DFT results

crystal  symmetry  system  method  remark  result  observed
TaSe2  -  sheet, isotropic in-plane strain of +2%  PBE  without LO-TO splitting  top zone-centre optical mode 241 1/cm  -
HfNiSn  F-43m  on the lattice of HfPdSn  PET-OMat-S (machine-learned potential)  without LO-TO splitting  top zone-centre optical mode 176 1/cm  -
NiPt  R-3m  under +1.5% shear between [0001] and [11-20]  PBEsol  -  net magnetization 0.5 μ_B/atom  unstrained NiPt (disordered, Fm-3m): saturation moment per atom 0.25 μB (disordered, vibrating sample magnetometer)
ordered Li2ZnSi0.5Ge0.5O4  Pm  -  PBEsol  -  formation enthalpy -2.1 eV per atom  -
GaSb  I-4m2  -  PET-OMAD-S (machine-learned potential)  -  atomic volume 23 Å^3/atom  -
AuCu3O8  Amm2  at 4 GPa  PBE+D3(BJ)  -  unit-cell edge length a 8.810 angstrom; b 2.906 angstrom; c 9.586 angstrom; volumetric mass density 6.977 g/cc; mean NN distance 1.918 angstrom; shortest center-to-vertex distance in the O coordination polyhedron 1.882 angstrom  -
2H-WSSe  P63mc  +1% biaxial strain in the (0001) plane  GFN1-xTB (tight binding)  doubtful: it relaxed to a cell whose proportions differ from the given one's by over 8%  lowest q = 0 optical phonon frequency ν_opt (minus sign if imaginary) 22.74 1/cm  -
w-BN  -  +1.5% (0001) biaxial strain  PET-OMAD-S (machine-learned potential)  -  lowest q = 0 optical phonon frequency ν_opt (minus sign if imaginary) 434.7 1/cm  -
CsLiCoF4  P4/mmm  at 4.5 GPa  PET-OMat-S+D3(BJ) (machine-learned potential)  -  atomic volume 15 Å^3/atom  -
Fe2RuGa  Fm-3m  -  SevenNet-l3i5 (machine-learned potential)  -  lowest q = 0 optical phonon frequency ν_opt (minus sign if imaginary) -52.55 1/cm  -
Sr3HfSnO7  I4mm  -  SevenNet-l3i5 (machine-learned potential)  -  lowest q = 0 optical phonon frequency ν_opt (minus sign if imaginary) 47.60 1/cm  -
Mg4Zn3O7  R3m  -  mBJ  -  conduction-band effective mass 0.46 mₑ  -
ordered Hf0.75Zr0.25O2  Cmmm  -  SevenNet-l3i5 (machine-learned potential)  -  lowest q = 0 optical phonon frequency ν_opt (minus sign if imaginary) -205.6 1/cm  -
SnPtSe2S2  -  sheet, isotropic in-plane strain of +1.5%  PBEsol  -  mean NN distance 2.474 angstrom; thickness t measured between outermost atomic centres 3.058 angstrom; shortest center-to-vertex distance in the Pt coordination polyhedron 2.408 angstrom; longest Pt bond length in the first coordination shell 2.517 angstrom  -
La3Os4Fe4B6  Fmm2  -  PBEsol  -  volumetric mass density 11.07 g/cc; mean NN distance 2.231 angstrom; unit-cell edge length a 5.304 angstrom; b 9.822 angstrom; c 16.88 angstrom; average nearest-neighbor distance at the 4-coordinate Os site 2.203 angstrom  -
K2WCl6  Fm-3m  -  PBE  -  electronic density of states near the Fermi level (within about 0.2 eV) 0.942 states/eV per atom  -